First-principles data

We ran DFT (PBEsol) on Si_ad on Ru/Si-terminated RuSi(110) (CsCl prototype) (unreconstructed surface) (remark: not checked against measurements) and found that its effective formation energy (stoichiometric bulk reference, 300 °C) is 0.35 eV. When the Si_i defect in dinickel silicide (space group Pnma) is calculated with RPBE (remark: not checked against measurements; its lowest form is Si on Ni's site plus Ni interstitial), the effective E_f of the defect in stoichiometric material at 300 °C is 3.83 eV and the pair binding energy for Si on Ni's site and Ni interstitial (energy released on pairing) is 1.41 eV. We ran DFT (PBEsol) on the Si vacancy at the Pd-terminated Pd2Si(10-11) surface (Fe2P structure) (lowest-energy termination, no surface reconstruction) (remark: not checked against measurements; a lower form of the defect may exist; the crystal distorts easily, so it may depend on the cell) and found that its effective formation energy (stoichiometric bulk reference, 300 °C) is 0.52 eV. We ran DFT (PBEsol) on the Va_Ti defect in titanium monosilicide (space group Pnma) (remark: the same calculation in r2SCAN missed its lab check on diffusion in compounds) and found that its effective E_f of the defect in stoichiometric material at 300 °C is 2.38 eV.